Calculated properties

We ran HSE06 on interstitial Ag in MgZn7Se8 [F-43m] (an ordered alloy, with the pure elements as reservoirs) (remark: a lower state may be missing; not checked against measurements) and found that its formation energy for EF in the middle of the band gap is 1.45 eV, its favored charge state for the Fermi level at the gap center is 1 e and its E_form at the VBM (q = +1) is 0.20 eV. We ran rev-vdW-DF2 with HSE06 band edges on Te_Se in GeAsSe [No. 52] (chemical potentials referenced to the elemental phases) (remark: not checked against measurements) and found that its formation energy for EF in the middle of the band gap is 0.48 eV and its favored charge state for the Fermi level at the gap center is 0.00 e. When Sc_In in indium aluminum arsenide In3AlAs4 [No. 215] (chemically ordered alloy, elemental reservoirs (Δμi = 0 for all species)) is calculated with rev-vdW-DF2 with HSE06 band edges (remark: not checked against measurements), the formation energy for EF in the middle of the band gap is -1.14 eV and the favored charge state for the Fermi level at the gap center is 0.00 e. We ran rev-vdW-DF2 with HSE06 band edges on Sr on Al's site in Ga3AlP4 [P-43m] (an ordered alloy, with the pure elements as reservoirs) (remark: not converged with the cell's size; not checked against measurements) and found that its formation energy for EF in the middle of the band gap is 2.13 eV and its favored charge state for the Fermi level at the gap center is -1 e. We ran HSE06 on Re on Sb's site in BiSbTe3 [P2/m] (an ordered alloy, with the pure elements as reservoirs) (remark: an unsure finite-size correction; a hybrid suits this metal reservoir poorly; not checked against measurements) and found that its formation energy for EF in the middle of the band gap is 1.49 eV, its favored charge state for the Fermi level at the gap center is 1 e, its E_form at the VBM (q = +1) is 1.17 eV and its E_form at the VBM (q = 0) is 1.63 eV. When interstitial P in ScAl7N8 [Cm] (an ordered alloy, with the pure elements as reservoirs) is calculated with r2SCAN with HSE06 band edges (remark: a lower state may be missing; not checked against measurements), the formation energy for EF in the middle of the band gap is 5.79 eV and the favored charge state for the Fermi level at the gap center is 0.00 e. When Mn_As in monoclinic As2Te3 (4i lattice site bonded to 6 Te, mean bond length 2.88 Å, formation energies referenced to the elements in their standard phases) is calculated with r2SCAN+rVV10 with HSE06 band edges (remark: not checked against measurements), the formation energy for EF in the middle of the band gap is -1.03 eV and the favored charge state for the Fermi level at the gap center is 0.00 e. When Sb_S in Ge4Se3S [No. 2] (chemically ordered alloy, elemental reservoirs (Δμi = 0 for all species)) is calculated with rev-vdW-DF2 with HSE06 band edges (remark: not checked against measurements), the formation energy for EF in the middle of the band gap is 1.44 eV and the favored charge state for the Fermi level at the gap center is -1 e.